Simulation summary

| crystal | system | method | remark | TS Mo···Br distance (bond cleavage) [Å] | length of the forming Br-Si bond in the transition state [Å] | imaginary frequency of the transition state (magnitude, rigid slab) [1/cm] | Bader charge on the adsorbate in the transition state (net) [e] | ZPVE correction to the forward barrier height [eV] |
|---|---|---|---|---|---|---|---|---|
| the reaction MoBr4* + Si* → MoBr3* + SiBr* on Si-terminated tetragonal MoSi2(112) precovered with 16.9 Si per nm² | 1.24 nm² cell | rev-vdW-DF2 | the layer has a lower arrangement that the search missed; the surface itself rearranges; the layer rearranges into a lower form than its reference | 2.69 | 2.92 | 24 | -0.82 | 0.00 |